Computed values

We ran r2SCAN+U on monoclinic Tl2FeP2O6 (C2/m) and found that its cell volume per atom is 14.0 Å^3/atom.
When orthorhombic Ba4In5Bi6 (Cmc2_1) is calculated with r2SCAN+rVV10, the cell volume per atom is 36.5 Å^3/atom.
We ran DFT (r2SCAN) on hexagonal Ti3Cu4Si2 (P-62m) and found that its cell volume per atom is 13.5 Å^3/atom.
We ran DFT (r2SCAN) on Y2PtS (R-3m) and found that its cell volume per atom is 23.0 Å^3/atom.
We ran DFT (r2SCAN) on Cs4CaF5 (I4/m) and found that its cell volume per atom is 29.0 Å^3/atom.
When orthorhombic Sc6SbSe4 (Cmcm) is calculated with DFT (r2SCAN), the cell volume per atom is 21.4 Å^3/atom.
We ran DFT (r2SCAN) on monoclinic Ba5Ir2 (C2/c) and found that its cell volume per atom is 38.1 Å^3/atom.
We ran r2SCAN+rVV10 on orthorhombic BaYCuTe2Se (Cmcm) and found that its cell volume per atom is 28.7 Å^3/atom.